Computed values

According to r2SCAN on r2SCAN+rVV10 geometries, free-standing wz-ZnO(0001) (bulk space group P6_3mc, thickness of 7 cation layers) (2×2 surface cell, positive face with 2 OH⁻ added, negative face with 2 H⁺ added, 1 Be replacing Zn per 36 Å² cell, located in the negative face's outermost cation layer) (remark: not checked against measurements) has a solution energy (taking up wurtzite BeO and giving off wurtzite ZnO) of 0.359 eV per Be.